Computed values

* H₂PO₄⁻-induced splitting of the B–O bond in the borosilicate glass model B(OH)₂-OSi(OH)₃ under aqueous conditions, 3 further explicit waters, etchant at 1 mol/L, associative path: LC-ωPBE-D3(BJ)/SMD//B3LYP-D4 (remark: this method missed its lab check) Gibbs energy change ΔG for forming the prereaction complex from the separated reactants at 25 °C -4.3 kJ/mol, ΔG of TS1 for B-O bond formation at 25 °C with respect to the separate reactants 20.2 kJ/mol, free-energy difference at 25 °C (first intermediate, an adduct, minus separated reactants) 4.7 kJ/mol, Gibbs energy ΔG of the 2nd intermediate (addition complex) relative to the infinitely separated reactants at 25 °C 30.6 kJ/mol, free energy of the product complex with respect to the isolated reactants at 25 °C 8.2 kJ/mol